Q: What does r²SCAN+rVV10 give for Mg<sub>4</sub>Te<sub>3</sub>Se (space group #115)?
A: The bulk modulus is 41 GPa.

Task: estimate the r²SCAN+rVV10 result for PbZrO<sub>4</sub> (space group #88).
Answer: bulk modulus 178 GPa